DFT results

PBEsol predicts that Sc4O3 [Cmmm] has a bulk modulus of 154 GPa.
r2SCAN+U predicts that CaMn4O5 [R-3m] has a bulk modulus of 151 GPa.
r²SCAN predicts that Pd3S [Cmcm] has a bulk modulus of 126 GPa.
r2SCAN+D4 predicts that RhAsSe [P2_13] has a bulk modulus of 148 GPa.
r2SCAN+U predicts that Rb3NbO4 [Pnma] (no spin) has a bulk modulus of 28 GPa.
r2SCAN+U gives BeNiO2 [Fdd2] a bulk modulus of 172 GPa.
r²SCAN predicts that LaO(O2) [Cmcm] has a bulk modulus of 98 GPa.
r2SCAN+U gives K6AlVO6 [Cm] a bulk modulus of 45 GPa.
r2SCAN+rVV10 predicts that orthorhombic KAlO2 has a bulk modulus of 75 GPa.
r²SCAN gives ErFe2B2C [I4/mmm] a bulk modulus of 143 GPa.
r²SCAN predicts that ordered Ge0.125Si0.875C [C2] has a bulk modulus of 223 GPa.
r²SCAN predicts that Cr9C7N2 [P-6m2] has a bulk modulus of 369 GPa.
r²SCAN predicts that K3GaI6 [Cmc2_1] has a bulk modulus of 5 GPa.
PBEsol gives SrCuZn2 [R-3m] a bulk modulus of 52 GPa.
PBEsol gives ReRhSi3 [Pbcn] a bulk modulus of 220 GPa.
r²SCAN gives Ta3Cu [Pm-3n] a bulk modulus of 198 GPa.